DFT results

## 3C-SiC (space group F-43m), Ca on Si's site
HSE06 results
distance from the Ca atom to its nearest neighbour, C (charge -2): 2.21 Å
displacement of the Ca atom from the lattice site (charge -2): 0.01 Å